Relaxed structures from a DFT study of the aqueous cleavage of the Ti-O bond of Ti(OH)2F-OTi(OH)3 (a cluster model of TiO2) by HF2⁻; 3 further explicit waters

They can include metastable forms and fragments. Learned potentials proposed many of the starting structures.

The reactants' complex (3 F, 12 H, 9 O and 2 Ti atoms, charge -1, singlet), relaxed in B3LYP-D4 in a continuum of water:
26
pbc="F F F"
O 0.342 -2.503 -1.789
Ti -0.345 -2.402 -0.128
O -0.966 -4.048 0.364
O -1.651 -1.138 -0.105
O 0.996 -1.839 0.998
Ti 1.896 -0.389 1.558
O 0.867 0.532 2.688
O 2.248 0.674 0.117
F 3.443 -0.865 2.389
F -1.047 2.796 0.085
F 1.228 3.135 0.11
O -1.378 0.956 -1.78
O 1.178 -0.026 -2.379
O -1.615 0.867 1.886
H 0.718 -1.634 -2.125
H -1.654 -4.194 1.033
H -1.638 -0.404 -0.78
H -0.111 0.672 2.467
H 1.936 1.614 0.114
H 0.164 2.99 0.104
H -1.308 1.713 -1.144
H -2.053 1.205 -2.428
H 0.292 0.391 -2.279
H 1.632 0.189 -1.532
H -1.699 0.089 1.291
H -1.473 1.619 1.264

An intermediate (3 F, 12 H, 9 O and 2 Ti atoms, charge -1, singlet), relaxed in B3LYP-D4 in a continuum of water:
26
pbc="F F F"
O 0.607 1.87 -1.127
Ti 1.803 0.588 -0.592
O 3.419 0.922 -1.4
O 1.941 0.584 1.179
O 1.155 -1.038 -1.134
Ti 0.128 -2.439 -0.654
O -1.549 -1.094 -0.478
O 0.002 -2.697 1.114
F 1.398 -3.745 -1.001
F -1.016 -3.247 -1.857
F 0.526 -0.794 2.733
O -1.573 0.367 1.799
O -1.081 2.825 0.731
O -1.498 0.708 -2.483
H 0.011 2.294 -0.445
H 4.263 0.852 -0.927
H 1.403 0.031 1.844
H -1.584 -0.548 0.351
H 0.217 -1.976 1.789
H -1.279 1.977 1.203
H -0.795 -0.055 2.266
H -2.342 0.232 2.373
H -0.647 3.387 1.39
H -1.606 -0.454 -1.239
H -1.207 0.288 -3.307
H -0.696 1.163 -2.128

An intermediate (3 F, 12 H, 9 O and 2 Ti atoms, charge -1, singlet), relaxed in B3LYP-D4 in a continuum of water:
26
pbc="F F F"
O 2.654 -0.728 -1.04
Ti 1.151 -1.061 -0.067
O 1.21 -0.158 1.582
O 0.964 -2.849 0.157
O -0.303 -0.358 -0.805
Ti -1.973 0.495 -0.579
O -1.426 0.544 1.641
O -2.483 0.508 -2.341
F -3.52 1.328 0.061
F -2.758 -1.176 -0.115
F -1.116 2.192 -0.583
O -1.641 -3.588 0.29
O 3.042 1.933 -1.485
O 1.328 2.5 0.572
H 2.876 0.213 -1.272
H 1.686 -0.494 2.357
H -0.469 0.34 1.792
H -1.582 1.406 2.055
H -1.889 0.171 -3.031
H 0.441 2.457 0.153
H 1.382 1.659 1.073
H -1.914 -3.887 1.171
H 2.454 2.215 -0.736
H 3.924 2.259 -1.252
H -2.077 -2.712 0.17
H 0.037 -3.21 0.233

An intermediate (3 F, 12 H, 9 O and 2 Ti atoms, charge -1, singlet), relaxed in B3LYP-D4 in a continuum of water:
26
pbc="F F F"
O -0.215 -1.072 -1.7
Ti -0.706 1.157 -1.422
O 0.954 1.512 -2.224
O -2.375 0.201 -0.355
O 0.132 0.876 0.305
Ti 0.46 -0.193 1.652
O 0.898 -1.824 3.525
O -1.38 -0.749 1.887
F 2.367 -0.075 1.687
F 0.38 0.974 3.105
F 0.743 -1.822 0.653
O 3.229 0.573 -0.893
O -1.722 0.88 -2.944
O -1.317 2.861 -1.066
H 0.44 -1.201 -2.402
H 1.023 1.456 -3.19
H -2.092 -0.237 0.508
H 0.732 -2.736 3.237
H -1.577 -1.668 2.12
H -2.049 0.032 -3.277
H 2.935 0.349 0.012
H 2.419 0.897 -1.348
H 0.285 -1.686 4.264
H -2.879 -0.458 -0.855
H -0.875 3.404 -0.394
H 0.191 -1.453 -0.883

An intermediate (3 F, 12 H, 9 O and 2 Ti atoms, charge -1, singlet), relaxed in B3LYP-D4 in a continuum of water:
26
pbc="F F F"
O -1.544 1.627 -1.637
Ti -1.578 1.3 0.23
O -3.036 1.708 0.903
O -0.194 2.255 1.073
O -1.277 -0.614 0.393
Ti -0.253 -1.97 -0.886
O -0.897 -1.009 -2.292
O 1.33 -0.582 -0.8
F 0.751 -3.131 -1.885
F -1.664 -3.131 -0.673
F 0.539 -2.561 0.757
O 1.934 0.593 1.503
O 1.081 1.569 -2.399
O 0.826 -1.363 3.128
H -2.273 2.041 -2.123
H -1.697 -1.066 1.142
H -0.379 2.886 1.784
H -1.194 -0.071 -2.252
H 1.274 0.2 -1.416
H 1.564 2.329 -2.04
H 1.613 -0.039 2.187
H 1.207 1.259 1.422
H 1.599 -0.206 0.092
H 0.13 1.748 -2.201
H 1.436 -1.876 3.678
H 0.7 -1.898 2.311

An intermediate (3 F, 12 H, 9 O and 2 Ti atoms, charge -1, singlet), relaxed in B3LYP-D4 in a continuum of water:
26
pbc="F F F"
O 2.259 -0.439 0.843
Ti 0.259 -0.404 1.78
O 0.714 1.177 2.617
O 0.937 -1.58 3.048
O -0.136 0.491 0.001
Ti -1.537 0.196 -1.463
O -1.486 -1.484 -1.461
O 2.233 -0.411 -1.84
F -0.112 0.603 -2.702
F -2.818 0.605 -2.779
F -2.838 0.507 -0.069
O 0.037 -2.235 0.526
O -1.538 -0.504 2.116
O -1.382 2.71 -1.246
H 2.27 -0.416 -0.156
H 0.042 1.847 2.815
H 0.119 1.425 0.02
H 1.07 -2.525 2.884
H 2.946 0.096 -2.255
H 2.841 -1.166 1.113
H 0.876 -2.568 0.173
H -0.541 -2.041 -0.274
H 1.396 -0.008 -2.174
H -2.125 -0.123 1.423
H -1.308 3.161 -2.102
H -2.177 3.087 -0.837

An intermediate (3 F, 12 H, 9 O and 2 Ti atoms, charge -1, singlet), relaxed in B3LYP-D4 in a continuum of water:
26
pbc="F F F"
O -0.001 2.288 -0.271
Ti 1.251 0.999 -0.637
O 2.991 1.632 -0.882
O 1.798 1.094 1.555
O 0.927 -0.716 -0.201
Ti -0.31 -2.111 -0.219
O -1.89 -0.587 -0.443
O -0.677 -2.123 1.542
F 0.961 -3.441 -0.339
F -1.66 -3.279 -0.799
F -0.03 -0.059 2.92
O -1.785 1.198 1.542
O 0.866 0.723 -2.475
O -0.176 -1.724 -2.418
H -0.711 2.071 0.377
H 3.574 1.7 -0.11
H 1.102 0.642 2.128
H -1.92 0.076 0.302
H -0.409 -1.347 2.128
H 0.562 1.453 -3.036
H -1.159 0.749 2.185
H -2.565 1.474 2.045
H -0.978 -1.847 -2.947
H -1.803 -0.061 -1.254
H 0.156 -0.798 -2.596
H 1.888 1.993 1.903

An intermediate (3 F, 12 H, 9 O and 2 Ti atoms, charge -1, singlet), relaxed in B3LYP-D4 in a continuum of water:
26
pbc="F F F"
O 0.869 1.59 -1.997
Ti 0.371 -0.245 -1.8
O -1.405 -0.164 -2.093
O 0.147 -2.409 -1.222
O 0.926 -0.179 -0.052
Ti 0.972 0.635 1.573
O 0.377 -0.823 2.565
O -1.051 1.278 1.175
F 2.777 0.453 1.891
F -2.724 -0.253 0.095
F 0.757 1.912 2.944
O -1.362 -2.337 0.978
O 1.465 2.44 0.396
O 1.231 -0.905 -3.298
H 0.723 2.066 -2.828
H -2.004 -0.19 -1.279
H -0.287 -2.959 -1.893
H 0.153 -0.718 3.503
H -1.74 0.657 0.756
H -0.755 -1.888 1.609
H -1.957 -1.605 0.67
H -1.474 1.704 1.935
H -0.421 -2.474 -0.397
H 0.997 3.246 0.66
H 2.181 -1.101 -3.321
H 1.236 2.271 -0.569

An intermediate (3 F, 12 H, 9 O and 2 Ti atoms, charge -1, singlet), relaxed in B3LYP-D4 in a continuum of water:
26
pbc="F F F"
O 2.398 -0.59 -3.089
Ti 0.983 0.042 -2.138
O 0.949 1.888 -2.083
O -0.555 -0.557 -2.716
O 1.088 -0.463 -0.311
Ti 1.734 0.676 1.271
O 1.011 0.09 2.642
O 0.155 1.966 0.61
F 3.365 -0.224 1.162
F -2.482 -0.92 -1.306
F 2.59 2.281 1.661
O -0.764 -2.173 0.304
O -2.238 0.848 0.678
O -1.469 -0.94 2.69
H 2.339 -1.181 -3.857
H 1.741 2.415 -2.275
H -1.435 -0.703 -2.139
H -1.78 -1.234 3.559
H 0.324 2.217 -0.326
H -1.056 -1.908 1.205
H -1.472 -1.822 -0.291
H -0.759 1.54 0.61
H 0.389 -1.165 -0.039
H -2.133 0.249 1.449
H -0.56 -0.568 2.822
H -2.361 0.235 -0.09

An intermediate (3 F, 12 H, 9 O and 2 Ti atoms, charge -1, singlet), relaxed in B3LYP-D4 in a continuum of water:
26
pbc="F F F"
O 0.968 1.67 -1.06
Ti 0.492 -0.132 -1.316
O -1.241 0.065 -1.732
O 1.18 -0.583 -2.97
O 0.254 -0.213 0.693
Ti 0.646 1.433 1.743
O 0.325 1.029 3.314
O -1.33 1.972 1.108
F 2.514 1.047 1.554
F -2.9 0.209 0.222
F 0.944 3.285 1.721
O -1.778 -2.031 0.894
O 2.588 -0.551 -0.581
O 0.213 -2.312 -0.971
H 0.27 2.327 -1.203
H -1.953 0.146 -1.025
H 1.997 -1.071 -3.146
H -0.54 -2.466 -0.352
H -1.99 1.262 0.804
H -2.156 -2.464 1.672
H -2.342 -1.23 0.695
H -1.813 2.605 1.659
H -0.375 -0.884 1.036
H 2.739 -0.005 0.228
H -0.001 -2.798 -1.783
H 3.292 -0.31 -1.203

The products' complex (3 F, 12 H, 9 O and 2 Ti atoms, charge -1, singlet), relaxed in B3LYP-D4 in a continuum of water:
26
pbc="F F F"
O -3.01 -0.398 -0.79
Ti -1.818 -1.707 -0.439
O -2.489 -3.397 -0.671
O -1.229 -1.567 1.257
O -0.373 -1.373 -1.549
Ti 1.198 1.376 1.081
O -0.251 0.846 1.767
O 0.568 1.08 -0.992
F 0.811 3.163 0.67
F 2.219 1.782 2.586
F 2.096 -0.278 0.776
O -2.555 1.818 0.67
O 2.046 -2.388 -0.857
O 3.249 2.077 -0.122
H -2.94 0.456 -0.275
H -3.169 -3.635 -1.321
H -0.837 -0.683 1.53
H -0.091 1.728 -1.284
H 0.196 0.183 -1.227
H 1.99 -3.197 -0.326
H -3.195 1.968 1.382
H 0.475 -1.862 -1.376
H 3.622 1.36 -0.658
H -1.728 1.51 1.125
H 3.08 2.795 -0.753
H 2.136 -1.657 -0.203

The reactants' complex (3 F, 12 H, 9 O and 2 Ti atoms, charge -1, singlet), relaxed in B3LYP-D4 in a continuum of water:
26
pbc="F F F"
O 1.5 -2.018 -1.858
Ti 0.112 -1.122 -1.036
O -0.411 -2.394 0.268
O -1.162 -1.502 -2.344
O 1.182 -0.201 0.255
Ti 1.074 0.498 1.874
O -0.748 0.662 2.347
O 1.352 2.271 1.51
F 2.511 0.253 2.997
F -1.788 2.796 -0.937
F 0.517 2.989 -0.925
O 0.525 0.699 -2.193
O 0.624 -1.646 2.593
O -1.593 0.144 -0.22
H 1.357 -2.496 -2.69
H -1.23 -2.897 0.143
H -2.021 -1.058 -2.398
H -1.116 -0.061 2.879
H 1.078 2.606 0.62
H -0.746 2.932 -0.923
H -0.078 0.852 -2.936
H 0.596 1.565 -1.708
H 1.422 -2.169 2.763
H 0.188 -2.066 1.796
H -1.434 0.329 0.738
H -1.713 1.034 -0.615

The reactants' complex (3 F, 12 H, 9 O and 2 Ti atoms, charge -1, singlet), relaxed in B3LYP-D4 in a continuum of water:
26
pbc="F F F"
O 0.876 -1.484 -1.777
Ti -0.884 -0.853 -1.486
O -0.966 -2.825 -0.241
O -2.35 -1.64 -2.316
O -1.001 -0.131 0.174
Ti -0.088 -0.005 1.776
O -1.523 0.581 2.777
O 0.472 1.969 1.118
F 1.195 0.384 3.092
F 0.409 4.931 -1.95
F 0.365 2.666 -1.333
O -0.809 0.647 -2.505
O -0.135 -1.86 2.123
O 1.813 -0.538 0.625
H 1.386 -1.035 -2.469
H -0.409 -3.542 -0.581
H -2.699 -2.47 -1.958
H -1.397 0.801 3.713
H 1.292 2.329 1.49
H 0.389 3.954 -1.685
H 0.442 2.235 0.148
H -0.371 1.459 -2.132
H 0.632 -2.28 2.543
H -0.614 -2.61 0.666
H 2.375 0.233 0.454
H 1.604 -0.916 -0.268
